Q: What does r2SCAN+rVV10 give for Bi2CuHfS5 [#36]?
A: The electrons per atom (filled shells, S 3p) is 4.7 and the band centre from the Fermi level (filled shells, S 3p) is -4.13 eV.

Q: What does r2SCAN meta-GGA give for YCu2InO4 [#164]?
A: The electron density of states mass is 0.59 m_e, the effective density of conduction states at 300 K is 1.1e+19 per cm³, the distance to the next conduction band is 2.44 eV, the hole mass is 3.2 m_e, the hole density of states mass is 11 m_e and the effective density of valence states at 300 K is 8.9e+20 per cm³.